Calculated properties

rubidium plutonium oxide (Rb$_2$PuO$_3$) in C2/m | r²SCAN | volume 18.9 Å³/atom
HfAu6Zn6 in P6/mmm | r²SCAN | absorption of a small sphere in water (400 to 700 nm) 13 μm²/μm³ | absorption of a small sphere in water (700 to 1350 nm) 3.2 μm²/μm³
sodium gold uranium telluride (NaAuUTe$_3$) in Cmcm | r2SCAN+rVV10 | largest spin moment within a sphere 2.22 μB | best other order less best altermagnet -13 meV per magnetic atom
Nb2Fe3Rh in P63/mmc | r²SCAN | largest spin moment within a sphere 2.71 μB | best other order less best altermagnet -204 meV per magnetic atom